DFT results

We ran r²SCAN on FeNi4 (space group I4/m) and found that its volume per atom is 10.8 A^3/atom.